{"compound": "rhombohedral KSb(PO4)2", "space_group": "R-3, No. 148", "system": "temperature: 300, mass of: K, mass: 7.0", "method": "Boltzmann equation in r2SCAN, with K's mass set to 7", "relative coherence contribution to the lattice thermal conductivity at 300 K (BTE, r2SCAN, one element's mass changed) [%]": 9, "relative weight of four-phonon processes in the scattering of heat-conducting phonons at 300 K after changing the mass of one atomic species (r2SCAN Boltzmann transport) [%]": 21, "phonon mean free path at 50% cumulative lattice thermal conductivity at 300 K (BTE, r2SCAN, one element's mass changed) [nm]": 18.1}
{"compound": "tetragonal samarium oxyiodide (SmOI)", "space_group": "P4/nmm, No. 129", "system": "temperature: 300, mass of: I, mass: 210.0", "method": "Boltzmann equation in r2SCAN+rVV10, with I's mass set to 210", "relative coherence contribution to the lattice thermal conductivity at 300 K (BTE, r2SCAN, one element's mass changed) [%]": 1, "relative weight of four-phonon processes in the scattering of heat-conducting phonons at 300 K after changing the mass of one atomic species (r2SCAN Boltzmann transport) [%]": 8, "phonon mean free path at 50% cumulative lattice thermal conductivity at 300 K (BTE, r2SCAN, one element's mass changed) [nm]": 19.4}
{"compound": "orthorhombic Ba2Ca2Sb2Te", "space_group": "P212121, No. 19", "system": "temperature: 300, mass of: Ba, mass: 173.0", "method": "Boltzmann equation in r2SCAN+rVV10, with Ba's mass set to 173", "relative coherence contribution to the lattice thermal conductivity at 300 K (BTE, r2SCAN, one element's mass changed) [%]": 28, "relative weight of four-phonon processes in the scattering of heat-conducting phonons at 300 K after changing the mass of one atomic species (r2SCAN Boltzmann transport) [%]": 13, "phonon mean free path at 50% cumulative lattice thermal conductivity at 300 K (BTE, r2SCAN, one element's mass changed) [nm]": 7.8, "BTE-calculated LTC along the a axis at 300 K using r2SCAN with one element assigned a different mass [W/mK]": 0.61, "r2SCAN lattice thermal conductivity κ_lat in the b direction at 300 K from the Boltzmann transport equation with one element's mass altered [W/mK]": 0.59, "c-axis lattice thermal conductivity at 300 K from the Boltzmann transport equation in r2SCAN with the atomic mass of one element altered [W/mK]": 0.66}
{"compound": "KGaO2", "space_group": "Pna21", "system": "temperature: 300, mass of: K, mass: 85.5", "method": "Boltzmann equation in r2SCAN, with K's mass set to 85.5", "relative coherence contribution to the lattice thermal conductivity at 300 K (BTE, r2SCAN, one element's mass changed) [%]": 28, "relative weight of four-phonon processes in the scattering of heat-conducting phonons at 300 K after changing the mass of one atomic species (r2SCAN Boltzmann transport) [%]": 21, "phonon mean free path at 50% cumulative lattice thermal conductivity at 300 K (BTE, r2SCAN, one element's mass changed) [nm]": 11.0}